Calculated properties

crystal  space group  case  functional  remark  result  expt.
Zr3PbO8  I-42m  neutral vacancy on the O sublattice (V_O) (3-fold site), 24-atom cell  DD-r²SCANH  -  calculated widest gap near the Fermi level 2.778 eV; calculated gap between filled and empty levels 2.778 eV  -
Cd3PCl3  Pm  -  MS0  -  calculated widest gap near the Fermi level 1.678 eV; calculated gap between filled and empty levels 1.678 eV  Cd3PCl3 (phase not stated): optical gap 2.7 eV (UV-visible absorption)
scrutinyite (PbO2)  -  Fe atom occupying a Pb lattice site (Fe_Pb), 1 in 8  hybrid DFT (HSE06)  doubtful: the moment doesn't fit the electron count, so bands are partly filled on this k-mesh  calculated widest gap near the Fermi level 0.390 eV; calculated gap between filled and empty levels 0.000 eV; net spin moment of the cell 2.25 μB; largest spin moment on one atom 2.112 μB  undoped PbO2 (β, P42/mnm): optical gap 1.7 eV
CsKNaP  P-3m1  neutral vacancy on the K sublattice (V_K), 32-atom cell  DFT (r2SCAN)  -  calculated widest gap near the Fermi level 0.741 eV; calculated gap between filled and empty levels 0.000 eV  -
Ag6TaNbS8  P-4m2  neutral vacancy on the S sublattice (V_S) (next to 3 Ag and 1 Nb), 32-atom cell  DFT (r2SCAN)  -  calculated widest gap near the Fermi level 1.850 eV; calculated gap between filled and empty levels 1.850 eV  -
NiSeO3  Pnma  neutral vacancy on the Se sublattice (V_Se), 40-atom cell  hybrid DFT (HSE06)  not the ground state  calculated widest gap near the Fermi level 1.579 eV; calculated gap between filled and empty levels 1.579 eV; net spin moment of the cell 20 μB; largest spin moment on one atom 1.802 μB  -
Cs2GeSe3  C2/m  neutral vacancy on the Se sublattice (V_Se) (site 3 of 3), 36-atom cell  DFT-PBEsol  -  calculated widest gap near the Fermi level 1.341 eV; calculated gap between filled and empty levels 1.341 eV  -
Hg2Zn3Se4Te  Cm  Cd atom occupying a Hg lattice site (Cd_Hg) (site 2 of 2), 1 in 6  PBE0  -  calculated widest gap near the Fermi level 1.480 eV; calculated gap between filled and empty levels 1.480 eV  -